DFT results

Bis(ethylcyclopentadienyl)ruthenium adsorbed on a full inhibitor layer of tris(dimethylamino)(methyl)silane (bound by SiMe(NMe2)3 + H* → SiC5H15N2* + C2H7N; 1.4 per nm²), less one molecule per cell, on amorphous SiO2 with 4.1 OH per nm² (1.45 nm² cell) was studied in ωB97M-V//r²SCAN+rVV10 (remark: not checked against measurements; one patch of a glass that a learned potential made; the slab has a lower form), where its E_ads of the molecule (negative = bound) equals -1.25 eV.